Calculated properties

r²SCAN predicts that CaCo3Cu5 (space group Amm2) has a ΔEf of 0.0 eV atom⁻¹.
GGA-PBEsol gives Ni2Pd6B (space group Pmmm) a ΔEf of -0.1 eV atom⁻¹.